Simulation summary

Task: estimate the GGA-PBEsol result for a neutral S-on-Se antisite in ordered PbSnS$_{1.5}$Se$_{0.5}$ (space group P1) (32-site supercell).
Answer: mean outward shift of the defect site's first shell of neighbours -0.058 Å and largest shift of a host atom 0.070 Å